According to r2SCAN+rVV10//rev-vdW-DF2, CHCHCHC adsorbed on Al/Ru-terminated RuAl(110) (remark: the same calculation in rev-vdW-DF2 missed its lab check; the slab's lower magnetic state isn't used) has a formation energy (against CH4(g) and H2(g)) of 4.36 eV.